First-principles data

HfO2 (Pca21), N on O's site, on the O site with 3 Hf neighbours at a mean 2.10 Å, net spin 1 μB at charge +2 and 0 μB at charge +1, in a metastable form at charge +1 by DD-r2SCAN => (+/2+) defect level above the top of the valence band 2.54 eV, (+/2+) defect level below the bottom of the conduction band 4.33 eV
α-cristobalite SiO2(101) slab bearing 4.9 single silanols (≡Si-OH) per square nanometer of surface, band of the symmetric O-H stretch of hydrogen-bonded OH2 bonded to La (one mode per cell) at the reacting site before the step La-O-H* + HfCl4 → La-O-HfCl3* + HCl (earlier: LaCp3 binds at O-H and loses Cp as CpH, then H2O replaces the grafted group's Cp with OH, releasing CpH (twice)), supercell cross-section 1.6 nm² by rev-vdW-DF2 (remark: such values missed their lab check in r2SCAN+rVV10; other bonds also changed, which the equation doesn't show) => vibrational frequency in the harmonic approximation 3468 cm-1